Computed values

crystal	symmetry	functional	correction by diffusion Monte Carlo to the cohesive energy [eV per atom]
LiBC	P63/mmc	diffusion Monte Carlo on cohesion (with LDA's fixed nodes, against r²SCAN)	-0.08